{"compound": "rock-salt scandium antimonide", "system": "at a pressure of 1.5 GPa", "method": "DFT (LDA)", "density of states within about 0.2 eV of the Fermi level [states/eV per atom]": 0.184, "mean Fermi velocity [10⁵ m/s]": 7.088}
{"compound": "ordered Ti0.5Zr0.5Ni", "space_group": "Fm-3m", "method": "DFT-r2SCAN", "density of states within about 0.2 eV of the Fermi level [states/eV per atom]": 1.193, "mean Fermi velocity [10⁵ m/s]": 3.316}
{"compound": "cubic rhenium trioxide", "space_group": "Pm-3m", "system": "(001) biaxial strain, ε∥ = +2.4%, ε⊥ = 0", "method": "DFT-PBEsol", "remark": "doubtful", "density of states within about 0.2 eV of the Fermi level [states/eV per atom]": 0.230}
{"compound": "MoAg", "space_group": "P4/nmm", "method": "DFT-PBE", "density of states within about 0.2 eV of the Fermi level [states/eV per atom]": 0.855, "mean Fermi velocity [10⁵ m/s]": 3.897}
{"compound": "Cu (copper)", "system": "at a pressure of 3 GPa", "method": "DFT-PBE", "density of states within about 0.2 eV of the Fermi level [states/eV per atom]": 0.305, "mean Fermi velocity [10⁵ m/s]": 10.80}
{"compound": "TiTaCN", "space_group": "P3m1", "system": "lattice parameters set to ZrTaCN values", "method": "DFT-r2SCAN", "density of states within about 0.2 eV of the Fermi level [states/eV per atom]": 0.276, "mean Fermi velocity [10⁵ m/s]": 3.654}
{"compound": "B2 HfRu", "space_group": "Pm-3m", "method": "WC", "density of states within about 0.2 eV of the Fermi level [states/eV per atom]": 0.217, "mean Fermi velocity [10⁵ m/s]": 6.512}
{"compound": "rutile-type rhodium dioxide", "system": "lattice parameters set to IrO2 values", "method": "DFT-PBE", "density of states within about 0.2 eV of the Fermi level [states/eV per atom]": 0.666}
{"compound": "NbWCo6", "space_group": "P-6m2", "method": "DFT-r2SCAN", "density of states within about 0.2 eV of the Fermi level [states/eV per atom]": 0.896, "shear modulus (Hill average) [GPa]": 145.4, "Young's modulus (Hill average) [GPa]": 373.0, "elastic constant C11 [GPa]": 489.0, "elastic constant C12 [GPa]": 194.4, "elastic constant C13 [GPa]": 166.9}
{"compound": "AlB2-type yttrium diboride", "method": "DFT-PBE", "density of states within about 0.2 eV of the Fermi level [states/eV per atom]": 0.327, "mean Fermi velocity [10⁵ m/s]": 6.012, "Drude plasma energy (mean over directions) [eV]": 5.195, "Drude plasma energy (in the basal plane) [eV]": 5.395, "Drude plasma energy (along c) [eV]": 4.772, "resistivity times mean free path, ρλ (mean over directions) [10⁻¹⁶ Ω m²]": 11.52}
{"compound": "alpha-titanium", "space_group": "P6_3/mmc", "method": "DFT-r2SCAN", "density of states within about 0.2 eV of the Fermi level [states/eV per atom]": 0.903, "mean Fermi velocity [10⁵ m/s]": 3.161}
{"compound": "delta′-niobium nitride", "system": "+1% equibiaxial strain in (0001)", "method": "WC", "density of states within about 0.2 eV of the Fermi level [states/eV per atom]": 0.216, "mean Fermi velocity [10⁵ m/s]": 4.755}